DFT results

According to GGA-PBEsol, wurtzite ZnO with Y on 12.5% of the cation sites and compensating vacancies on 6.25% of the cation sites (stress-free, one quasi-random Zn39Y6O48 cell, single domain) (remark: not checked against measurements) has a stiffness tensor element c<sub>11</sub> of 153 GPa, a stiffness tensor element c<sub>12</sub> of 92 GPa, a stiffness tensor element c<sub>13</sub> of 81 GPa, a stiffness tensor element c<sub>33</sub> of 175 GPa and a stiffness tensor element c<sub>44</sub> of 30 GPa.

According to DFT-LDA, aluminum-doped Hf<sub>0.75</sub>Zr<sub>0.25</sub>O<sub>2</sub> in the polar Pca2_1 phase, Al on 6.25% of cation sites with compensating V_O on 1.56% of O sites (at zero stress, single quasirandom Hf<sub>23</sub>Zr<sub>7</sub>Al<sub>2</sub>O<sub>63</sub> supercell without domain walls, tensor axes: 1 long axis, 3 along P (P = 0 in fluorite)) (remark: not checked against measurements) has a stiffness tensor element c<sub>11</sub> of 361 GPa, a stiffness tensor element c<sub>22</sub> of 398 GPa, a stiffness tensor element c<sub>33</sub> of 404 GPa, a stiffness tensor element c<sub>23</sub> of 139 GPa, a stiffness tensor element c<sub>13</sub> of 117 GPa and a stiffness tensor element c<sub>12</sub> of 148 GPa.